First-principles data

At the rev-vdW-DF2 level, a neutral Mo-on-Te antisite (next to 3 W) in WMoSe2Te2 [P3m1] (24-atom cell) shows a net magnetic moment of the simulation cell (spin only) of 2.001 μ_B and a maximum atom-resolved spin moment of 1.164 μ_B.